## YBO2Se [#36]
SevenNet-0 (machine-learned potential) results
modulus of rigidity (Hill average): 16.39 GPa
Young's modulus (Voigt–Reuss–Hill average): 44.31 GPa
VRH Poisson's ratio: 0.352
aggregate compressional wave velocity V_P: 4.528 km/s
transverse elastic wave velocity in the polycrystal: 2.165 km/s
Debye temperature (elastic): 267.0 K

## FeCo3Ni4 [#160]
MEAM (force field) results
modulus of rigidity (Hill average): 86.38 GPa
Young's modulus (Voigt–Reuss–Hill average): 227.8 GPa
elastic constant C11: 336.2 GPa
elastic constant C12: 144.3 GPa
elastic constant C13: 141.1 GPa
elastic constant C33: 356.6 GPa

## Y2SiGeO7 [#78]
SevenNet-0+D3(BJ) (machine-learned potential) results
modulus of rigidity (Hill average): 56.45 GPa
Young's modulus (Voigt–Reuss–Hill average): 149.4 GPa
Γ-point frequency of the computational cell's topmost phonon branch: 949.5 cm-1
ΔE_mix vs. P43212 Y2Ge2O7 and P43212 Y2Si2O7: 1.865 meV atom⁻¹
VRH Poisson's ratio: 0.323
aggregate compressional wave velocity V_P: 6.844 km/s

## Rb5TlCl2Br4 [#8]
PET-OMat-S (machine-learned potential) results
modulus of rigidity (Hill average): 6.53 GPa
Young's modulus (Voigt–Reuss–Hill average): 16.81 GPa
Γ-point frequency of the computational cell's topmost phonon branch: 128.5 cm-1
ΔE_mix vs. P-3m1 Tl3ClBr2 and P-3m1 Rb3ClBr2: 0.808 meV atom⁻¹
VRH Poisson's ratio: 0.286
aggregate compressional wave velocity V_P: 2.503 km/s

## HgZn2S3 [#160]
SevenNet-0 (machine-learned potential) results
modulus of rigidity (Hill average): 21.69 GPa
Young's modulus (Voigt–Reuss–Hill average): 57.99 GPa
elastic constant C11: 89.32 GPa
elastic constant C12: 47.16 GPa
elastic constant C13: 39.02 GPa
elastic constant C33: 104.1 GPa

## SrAuZn2Sn [I4mm]
PET-OMat-S (machine-learned potential) results
modulus of rigidity (Hill average): 14.34 GPa
Young's modulus (Voigt–Reuss–Hill average): 39.45 GPa
elastic constant C11: 78.82 GPa
elastic constant C12: 31.74 GPa
elastic constant C13: 47.28 GPa
elastic constant C33: 65.62 GPa

## Ni12ZnSb3 [#123]
SevenNet-0 (machine-learned potential) results
modulus of rigidity (Hill average): 49.23 GPa
Young's modulus (Voigt–Reuss–Hill average): 135.5 GPa
elastic constant C11: 236.3 GPa
elastic constant C12: 152.7 GPa
elastic constant C13: 158.4 GPa
elastic constant C33: 234.3 GPa

## Zr2Co2Sn [#65]
PET-OMat-S (machine-learned potential) results
modulus of rigidity (Hill average): 44.53 GPa
Young's modulus (Voigt–Reuss–Hill average): 118.2 GPa
VRH Poisson's ratio: 0.328
aggregate compressional wave velocity V_P: 4.694 km/s
transverse elastic wave velocity in the polycrystal: 2.376 km/s
Debye temperature (elastic): 304.6 K

## Zr2GaC [#160]
PET-OMat-S (machine-learned potential) results
modulus of rigidity (Hill average): 69.96 GPa
Young's modulus (Voigt–Reuss–Hill average): 174.1 GPa
elastic constant C11: 227.0 GPa
elastic constant C12: 72.05 GPa
elastic constant C13: 59.79 GPa
elastic constant C33: 190.3 GPa

## Y3ZnGa2 [#123]
PBEsol results
modulus of rigidity (Hill average): 40.30 GPa
Young's modulus (Voigt–Reuss–Hill average): 101.7 GPa
elastic constant C11: 103.3 GPa
elastic constant C12: 51.56 GPa
elastic constant C13: 57.65 GPa
elastic constant C33: 100.4 GPa

## Sr2SH2 [P-3m1]
PET-MAD-S 1.6 (machine-learned potential) results
modulus of rigidity (Hill average): 35.29 GPa
Young's modulus (Voigt–Reuss–Hill average): 83.98 GPa
VRH Poisson's ratio: 0.190
aggregate compressional wave velocity V_P: 5.279 km/s
transverse elastic wave velocity in the polycrystal: 3.266 km/s
Debye temperature (elastic): 388.6 K

## SrZrSb2O8 [#65]
SevenNet-l3i5+D3(BJ) (machine-learned potential) results
modulus of rigidity (Hill average): 67.97 GPa
Young's modulus (Voigt–Reuss–Hill average): 178.0 GPa
Γ-point frequency of the computational cell's topmost phonon branch: 758.0 cm-1
VRH Poisson's ratio: 0.309
aggregate compressional wave velocity V_P: 6.623 km/s
transverse elastic wave velocity in the polycrystal: 3.480 km/s

## V2AgO6 [#2]
SevenNet-0 (machine-learned potential) results
modulus of rigidity (Hill average): 15.36 GPa
Young's modulus (Voigt–Reuss–Hill average): 38.48 GPa
VRH Poisson's ratio: 0.253
aggregate compressional wave velocity V_P: 3.480 km/s
transverse elastic wave velocity in the polycrystal: 2.001 km/s
Debye temperature (elastic): 270.0 K

## monoclinic tricobalt tetraselenide
PET-OMat-S (machine-learned potential) results
modulus of rigidity (Hill average): 46.78 GPa
Young's modulus (Voigt–Reuss–Hill average): 119.7 GPa
VRH Poisson's ratio: 0.279
aggregate compressional wave velocity V_P: 4.591 km/s
transverse elastic wave velocity in the polycrystal: 2.542 km/s
Debye temperature (elastic): 333.6 K

## CsNa2Bi [P-3m1]
PET-OMAD-S (machine-learned potential) results
modulus of rigidity (Hill average): 7.55 GPa
Young's modulus (Voigt–Reuss–Hill average): 18.61 GPa
elastic constant C11: 27.13 GPa
elastic constant C12: 9.41 GPa
elastic constant C13: 5.62 GPa
elastic constant C33: 14.88 GPa

## PtAuAg2 [#187]
MACE-MPA-0 (machine-learned potential) results
modulus of rigidity (Hill average): 38.29 GPa
Young's modulus (Voigt–Reuss–Hill average): 104.7 GPa
elastic constant C11: 202.3 GPa
elastic constant C12: 113.5 GPa
elastic constant C13: 87.25 GPa
elastic constant C33: 201.0 GPa